First-principles data

ordered Mg₀.₅Cd₀.₅SnO₃ [R3], +0.75% biaxial strain parallel to (101̄0) by SevenNet-0 (machine-learned potential) => strain energy per atom 0.871 meV per atom, avg. in-plane stress (+ = tension) 1.458 GPa
SbI₃ (antimony triiodide), freestanding sheet, +1.6% equibiaxial in-plane strain by LDA => strain energy per atom 1.680 meV per atom, average in-plane stress (tensile positive) 0.303 N/m
FeCoSi [P3̄m1], -1.2% biaxial strain parallel to (0001) by GGA-PBE (remark: doubtful) => strain energy per atom 4.959 meV per atom
Mg2Zn3O5 [Cm], +0.5% uniaxial strain along [100] by LDA => strain energy per atom 0.117 meV per atom, uniaxial tensile stress (negative in compression) 0.825 GPa